Simulation summary

According to DFT (r2SCAN), YScNi2 (Amm2) has an yttrium electric field gradient (Vzz) of 1.12 ×10²¹ V/m², an EFG asymmetry (Y) of 0.62, a scandium electric field gradient (Vzz) of -1.35 ×10²¹ V/m², an EFG asymmetry (Sc) of 0.41, a magnitude of CQ(Sc) of 7.17 MHz and a max. NQR freq. (Sc) of 1.51 MHz.